DFT results

The etch step (*CH2)SiF3 + HF(g) + H2O(g) → *CH3 + H2O(g) + SiF4(g) (HF breaking the last Si-C back bond, with H2O as the proton's relay) on α-cristobalite SiO2(101) with 4.9 single silanols per nm² (1.63 nm² cell) was studied in transition-state theory on RPBE//r2SCAN+rVV10 (remark: r2SCAN+rVV10 missed its lab check on barriers), where its log10 of the rate constant in s⁻¹ for passage from the adsorbed state through the TS at 25 °C equals -22.1, its log10 of the rate constant in s⁻¹ for passage from the adsorbed state through the TS at 250 °C equals -7.3 and its log10 of the rate constant in s⁻¹ for passage from the adsorbed state through the TS at 600 °C equals 0.7. The reaction N-H* + Fe(iPr-amd)2 → N-Fe(iPr-amd)* + HiPr-amd (first ligand exchange; iPr-amd = N,N'-diisopropylacetamidinato) on β-Si3N4 (0001) surface with NH2 and NH densities of 6.0 and 6.0 nm⁻², respectively (1.50 nm² cell) was studied in transition-state theory on rev-vdW-DF2//r2SCAN+rVV10 (remark: r2SCAN+rVV10 missed its lab check on barriers; the products lie above the transition state), where its common logarithm of the rate constant in s⁻¹ for the adsorbed reactant to cross the barrier at 100 °C equals 3.2, its common logarithm of the rate constant in s⁻¹ for the adsorbed reactant to cross the barrier at 200 °C equals 5.2, its common logarithm of the rate constant in s⁻¹ for the adsorbed reactant to cross the barrier at 300 °C equals 6.5 and its common logarithm of the rate constant in s⁻¹ for the adsorbed reactant to cross the barrier at 400 °C equals 7.4.